1. Ge (Fd-3m) substitutionally doped with 1.4×10²¹ cm⁻³ Ga (3.12 at.%), periodic array of neutral dopants, at the undoped r2SCAN lattice: DFT (r2SCAN) direction-averaged linear strain of the lattice at zero stress 0.004 %, lattice strain Δa/a0 normalised by the number of dopant atoms per unit volume 0.03 Å^3
2. GaAs (F-43m) with Si on 3.12% of the As sites (6.9×10²⁰ cm⁻³), periodic array of neutral dopants, at the undoped r2SCAN lattice: DFT (r2SCAN) direction-averaged linear strain of the lattice at zero stress -0.032 %, lattice strain Δa/a0 normalised by the number of dopant atoms per unit volume -0.47 Å^3
3. bulk InAs (F-43m) in which 3.7% of the arsenic sites are occupied by carbon (impurity density 6.6×10²⁰ cm⁻³), periodic array of neutral dopants, at the undoped r2SCAN+rVV10 lattice: DFT (r2SCAN) (remark: not checked against measurements) direction-averaged linear strain of the lattice at zero stress -0.639 %, lattice strain Δa/a0 normalised by the number of dopant atoms per unit volume -9.70 Å^3, computed bandgap shift caused solely by the dopants' lattice strain 0.105 eV
4. InGaZnO4 (R3m) with Sc on 25% of the In sites (3.1×10²¹ cm⁻³), crystal with Ga and Zn in separate layers, periodic array of neutral dopants, at the undoped r2SCAN lattice: DFT (r2SCAN) (remark: not checked against measurements) direction-averaged linear strain of the lattice at zero stress -0.209 %, c-axis lattice strain upon cell relaxation -0.178 %, relative change in lattice parameter perpendicular to c at zero stress -0.225 %, lattice strain Δa/a0 normalised by the number of dopant atoms per unit volume -0.68 Å^3, computed bandgap shift caused solely by the dopants' lattice strain 0.023 eV
5. Si (Fd-3m) with Bi on 0.463% of the Si sites (2.3×10²⁰ cm⁻³), periodic array of neutral dopants, at the undoped r2SCAN lattice: DFT (r2SCAN) direction-averaged linear strain of the lattice at zero stress 0.102 %, lattice strain Δa/a0 normalised by the number of dopant atoms per unit volume 4.43 Å^3
6. InGaZnO4 (R3m) containing 3.1×10²¹ cm⁻³ of Tl_In defects (25% of In sites), crystal with Ga and Zn in separate layers, periodic array of neutral dopants, at the undoped r2SCAN lattice: DFT (r2SCAN) (remark: not checked against measurements) direction-averaged linear strain of the lattice at zero stress 0.394 %, c-axis lattice strain upon cell relaxation 0.149 %, relative change in lattice parameter perpendicular to c at zero stress 0.516 %, lattice strain Δa/a0 normalised by the number of dopant atoms per unit volume 1.28 Å^3, computed bandgap shift caused solely by the dopants' lattice strain -0.039 eV
7. InGaZnO4 (R3m) containing 3.1×10²¹ cm⁻³ of Sb_Ga defects (25% of Ga sites), crystal with Ga and Zn in separate layers, periodic array of neutral dopants, at the undoped r2SCAN lattice: DFT (r2SCAN) (remark: not checked against measurements) direction-averaged linear strain of the lattice at zero stress 1.335 %, c-axis lattice strain upon cell relaxation 0.667 %, relative change in lattice parameter perpendicular to c at zero stress 1.669 %, lattice strain Δa/a0 normalised by the number of dopant atoms per unit volume 4.35 Å^3, computed bandgap shift caused solely by the dopants' lattice strain -0.138 eV
8. cubic SiC (3C, F-43m) with 3.12% of the carbon atoms replaced by tin (1.5×10²¹ cm⁻³), periodic array of neutral dopants, at the undoped r2SCAN lattice: DFT (r2SCAN) (remark: not checked against measurements) direction-averaged linear strain of the lattice at zero stress 1.209 %, lattice strain Δa/a0 normalised by the number of dopant atoms per unit volume 8.00 Å^3, computed bandgap shift caused solely by the dopants' lattice strain 0.024 eV
9. bulk SiGe (F-43m) in which 1.56% of the germanium sites are occupied by thallium (impurity density 3.7×10²⁰ cm⁻³), ordered alloy, periodic array of neutral dopants, at the undoped r2SCAN lattice: DFT (r2SCAN) (remark: not checked against measurements) direction-averaged linear strain of the lattice at zero stress 0.142 %, lattice strain Δa/a0 normalised by the number of dopant atoms per unit volume 3.87 Å^3, computed bandgap shift caused solely by the dopants' lattice strain 0.007 eV
10. 2H-phase WSe2 (P63/mmc) with 2.08% As-for-Se substitution (dopant concentration 6.7×10²⁰ cm⁻³), bulk layered crystal, periodic array of neutral dopants, at the undoped r2SCAN+rVV10 lattice: r2SCAN+rVV10 (remark: not checked against measurements; rough, as the carriers share unlike valleys) direction-averaged linear strain of the lattice at zero stress -0.126 %, c-axis lattice strain upon cell relaxation -0.666 %, relative change in lattice parameter perpendicular to c at zero stress 0.143 %, lattice strain Δa/a0 normalised by the number of dopant atoms per unit volume -1.88 Å^3, computed bandgap shift caused solely by the dopants' lattice strain -0.033 eV
11. W-doped β-Ga2O3 (C2/m, 4.17% of Ga sites substituted, 1.6×10²¹ cm⁻³), periodic array of neutral dopants, site beside 6 O, at the undoped r2SCAN lattice, site symmetry m: DFT (r2SCAN) (remark: not checked against measurements) direction-averaged linear strain of the lattice at zero stress 0.455 %, lattice strain along a if the cell were freed 0.466 %, lattice strain along b if the cell were freed 0.616 %, lattice strain normal to a and b if the cell were freed 0.285 %, lattice strain Δa/a0 normalised by the number of dopant atoms per unit volume 2.87 Å^3, computed bandgap shift caused solely by the dopants' lattice strain -0.106 eV
12. Sn-doped Ge (Fd-3m, 2.0×10²⁰ cm⁻³, 0.463 at.% substitutional Sn), periodic array of neutral dopants, at the undoped r2SCAN lattice: DFT (r2SCAN) direction-averaged linear strain of the lattice at zero stress 0.073 %, lattice strain Δa/a0 normalised by the number of dopant atoms per unit volume 3.62 Å^3